mBEEF run on NaLiTi2S4 (P21/m, monoclinic), SL with (m, n) = (2, 2) (remark: doubtful: it includes the strain energy of another functional's geometry) finished: ΔEf = -1.50 eV per atom
r2SCAN run on Mg4NiPdAl2 (P-3m1), 2 + 2 superlattice finished: ΔEf = -0.36 eV per atom
PBEsol run on BaPdAgBiSb (P4/nmm), 1 + 1 superlattice finished: average DOS within approximately ±0.4 eV of the Fermi level = 0.371 states/eV per atom
PET-OMat-S (machine-learned potential) run on MoWIrCo (P4/mmm, tetragonal), SL with (m, n) = (2, 2) finished: ΔEf = -0.12 eV per atom
SevenNet-l3i5 (machine-learned potential) run on ScFeSiSe (C2/m, monoclinic), SL with (m, n) = (2, 2) finished: modulus of rigidity (Hill average) = 36.08 GPa, Young's modulus E in the Hill approximation = 95.85 GPa, Poisson's ratio (Hill) = 0.328, longitudinal sound speed in the polycrystalline material = 5.195 km s⁻¹, polycrystalline transverse sound velocity = 2.627 km s⁻¹, Debye temperature (elastic) = 344.4 K
r2SCAN run on antiperovskite Lu3AlC finished: average DOS within approximately ±0.4 eV of the Fermi level = 0.229 states/eV per atom
SevenNet-l3i5 (machine-learned potential) run on MoPdPt (Cmmm), 1 + 1 superlattice finished: bulk modulus K = 218 GPa
BLYP run on Mo3Mg (Pm-3n, cubic) finished: average DOS within approximately ±0.4 eV of the Fermi level = 0.847 states/eV per atom
SevenNet-l3i5 (machine-learned potential) run on ZrSnS2Se2 (Cc, monoclinic) finished: ΔEf = -0.87 eV per atom
HSE06 run on Gd2B3C2 (Cmmm) finished: magnetization M = 2.06 μB per atom
r2SCAN run on TlAlPSb (Pmm2) finished: density = 5.625 g cm⁻³, average nearest-neighbor distance ⟨dNN⟩ = 2.592 Å, cell parameter a = 4.281 Å, b-axis length = 4.338 Å, length of lattice vector c = 12.21 Å, average distance from Sb to its 4 nearest neighbors = 2.701 Å
HSE06 run on AlAs (P42/mnm) finished: cell parameter a = 6.900 Å, length of lattice vector c = 4.030 Å, density = 3.528 g cm⁻³, average nearest-neighbor distance ⟨dNN⟩ = 2.442 Å, average distance from As to its 4 nearest neighbors = 2.459 Å [experiment: AlAs (zincblende, F-43m): density 3.76 g/cm³ (calculated from lattice parameter)]
PBEsol run on TiNb2Cd (P42/mmc) finished: cell volume per atom = 17.7 A^3/atom
PBEsol run on CdAlPd2 (Fm-3m) finished: ΔEf = -0.61 eV per atom
MACE-MPA-0 (machine-learned potential) run on Mo2AsP (Pmm2, orthorhombic), SL with (m, n) = (1, 1) finished: cell volume per atom = 15.0 A^3/atom
MVS run on In2NbVO8 (Amm2, orthorhombic), SL with (m, n) = (1, 1) finished: directionally averaged hole effective mass (harmonic mean) = 1.689 m_e
r2SCAN run on YbPt2As2 (Fmmm, orthorhombic) finished: ΔEf = -0.76 eV per atom
PBEsol run on BaCaCuZn4Ge3 (P-4m2, tetragonal), SL with (m, n) = (2, 2) finished: ΔEf = -0.32 eV per atom
HSE12 run on In2Ga2AsPSb2 (P2, monoclinic), SL with (m, n) = (1, 1) finished: computed band gap = 0.61 eV
r2SCAN run on Cs3RbK2BiAs (P3m1), 2 + 2 superlattice finished: cell volume per atom = 48.2 A^3/atom
PET-OMat-S (machine-learned potential) run on Zr2Fe3W (R-3m, rhombohedral) finished: ΔEf = -0.19 eV per atom
WC run on W2SiGe3 (Amm2) finished: average DOS within approximately ±0.4 eV of the Fermi level = 0.236 states/eV per atom
HSE06 run on LuKF4 (P4/mmm, tetragonal) finished: threshold energy for strong absorption (10 per micrometer) = 10.20 eV, R at 589 nm = 3.899 %, RI at 589 nm = 1.492, optical constant k at λ = 589 nm = 0.000, RI at 193 nm = 1.571, optical constant k at λ = 193 nm = 0.000
r2SCAN run on Zr3SiC (Cmcm, orthorhombic) finished: average DOS within approximately ±0.4 eV of the Fermi level = 0.574 states/eV per atom